First-principles data

AcAlPuO6 (P312) was studied in DFT (r2SCAN), where its electron effective mass equals 28.00 m_e.